{"compound": "amorphous InGaZnO4", "system": "O atom (bonded to 2 Ga and 2 Zn; 3.74 Å from the defect) at an O vacancy holding one H (charge +1; as H on metal; the missing O was bonded to 1 In, 1 Ga and 1 Zn; nearest metals Ga at 2.0 Å, In at 2.3 Å, Zn at 2.5 Å, Ga at 2.8 Å and Ga at 3.2 Å)", "method": "HSE06 on r2SCAN geometries", "remark": "such values missed their lab check; a learned potential made the glass", "nuclear quadrupole coupling constant C_Q of ¹⁷O [MHz]": -3.23}